crystal; case; functional; remark; result
2L WSSe (SWSe–SeWS, AbA BcB stacking); layers pressed together at 2 GPa, registry given from bottom to top, anions as capital letters; optB86b-vdW; "not checked against measurements; sensitive to the choice of valence shells"; vdW gap d_vdW (atomic plane to atomic plane) 3.035 angstrom
a bilayer of MoSiGeN4 (N-Ge-N-Mo-N-Si-N from the bottom) on MoSiGeN4 (N-Si-N-Mo-N-Ge-N from the bottom) in AbBcBbA BcCaCcB stacking; sites lettered from the bottom, anions in capitals; rev-vdW-DF2; not checked against measurements; "vdW gap d_vdW (atomic plane to atomic plane) 2.890 angstrom; Δφ (electrostatic potential in vacuum, above minus below) 80.4 mV; rigid-layer shear mode frequency 16.3 1/cm; rigid-layer breathing mode frequency 29.1 1/cm; site-averaged interlayer electrostatic potential difference φ_upper − φ_lower 79.6 mV"
bilayer of SnSSe (S-Sn-Se from the bottom) on SnS2 in AbC AcB stacking; atomic planes listed from the bottom, A/B/C for anions, layers strained to share one in-plane unit cell; rev-vdW-DF2; "not checked against measurements; sensitive to the choice of valence shells"; vdW gap d_vdW (atomic plane to atomic plane) 2.916 angstrom
bilayer of SnSSe (S-Sn-Se from the bottom) on SnSSe (Se-Sn-S from the bottom) in AcB CbA stacking; atomic planes listed from the bottom, A/B/C for anions and a/b/c for cations; r2SCAN+rVV10; not checked against measurements; "vdW gap d_vdW (atomic plane to atomic plane) 3.089 angstrom; rigid-layer shear mode frequency 15.2 1/cm; rigid-layer breathing mode frequency 28.5 1/cm"